First-principles data

crystal & symmetry & system & method & result \\
\hline
AuAgBa4O6 & Cmcm, orthorhombic & oxygen-site chlorine (Cl_O) (site 3 of 3), 1 in 12 & DFT-HSE06 & calculated widest gap near the Fermi level 2.288 eV; calculated gap between filled and empty levels 0.000 eV; net spin moment of the cell 1 μB; largest spin moment on one atom 0.226 μB \\
Zn5MgSSe5 & Cm, monoclinic & zinc-site antimony (Sb_Zn) (site 1 of 5), 1 in 15 & GW (G0W0@HSE06) & calculated widest gap near the Fermi level 1.534 eV; calculated gap between filled and empty levels 1.534 eV \\
Cd3BeMg2Te6 & P3m1, trigonal & - & DFT-HSE06 & calculated widest gap near the Fermi level 1.999 eV; calculated gap between filled and empty levels 1.999 eV \\
Bi12S23I & Cm, monoclinic & - & r2SCANh & calculated widest gap near the Fermi level 1.333 eV; calculated gap between filled and empty levels 1.333 eV; largest spin moment on one atom 0.533 μB \\
2H-CuAlO2 & P63/mmc & Co substituting for Al, 1 in 8 & DFT-PBEsol & calculated widest gap near the Fermi level 0.965 eV; calculated gap between filled and empty levels 0.965 eV \\
SnGe2STe2 & P3m1, trigonal & - & DFT-HSE06 & calculated widest gap near the Fermi level 0.798 eV; calculated gap between filled and empty levels 0.798 eV \\
ordered Mg0.5Cd0.5Se0.625Te0.375 & Pm, monoclinic & - & DFT-HSE06 & calculated widest gap near the Fermi level 1.831 eV; calculated gap between filled and empty levels 1.831 eV \\
RhAgCaH6 & F-43m, cubic & rhodium-site iridium (Ir_Rh), 1 in 4 & PBEsol+SOC & calculated widest gap near the Fermi level 2.026 eV; calculated gap between filled and empty levels 2.026 eV \\